First-principles data

| Formula | Symmetry | Method | Remark | Result |
|---|---|---|---|---|
| YMgCo2Ni2 | Imm2, #44 | DFT-r2SCAN | - | highest magnetic moment on any atom 1.63 μB; J_s 0.46 T; magnitude of the spin polarization at the Fermi level 14 %; min(E_non-FM) − E_FM 33 meV per magnetic atom |
| CuMn2(PO4)2 | P-1, #2 | r²SCAN+U | - | highest magnetic moment on any atom 4.20 μB; J_s 0.68 T; min(E_non-FM) − E_FM -23 meV per magnetic atom |
| AgZnMn4Se8 | F-43m, #216 | DFT-r2SCAN | - | highest magnetic moment on any atom 3.86 μB; J_s 0.57 T; magnitude of the spin polarization at the Fermi level 100 %; min(E_non-FM) − E_FM 64 meV per magnetic atom |
| ZrWO4 | P2/c, #13 | DFT-r2SCAN | - | highest magnetic moment on any atom 0.77 μB; J_s 0.00 T; min(E_non-FM) − E_FM -6 meV per magnetic atom |
| MgFeC2 | Amm2, #38 | DFT-r2SCAN | - | highest magnetic moment on any atom 1.92 μB; J_s 0.00 T; min(E_non-FM) − E_FM -18 meV per magnetic atom |
| V3Ni7 | C2/m, #12 | DFT-r2SCAN | - | highest magnetic moment on any atom 0.70 μB; J_s 0.00 T; magnitude of the spin polarization at the Fermi level 0.00 %; min(E_non-FM) − E_FM -6 meV per magnetic atom |
| C14 TiZn2 | P63/mmc, #194 | DFT-r2SCAN | - | highest magnetic moment on any atom 1.10 μB; J_s 0.36 T; magnitude of the spin polarization at the Fermi level 4 %; min(E_non-FM) − E_FM 51 meV per magnetic atom |
| Sr3NpO6 | R-3 | DFT-r2SCAN | the magnetic order is undecided | highest magnetic moment on any atom 1.04 μB; J_s 0.00 T; min(E_non-FM) − E_FM 0.0 meV per magnetic atom |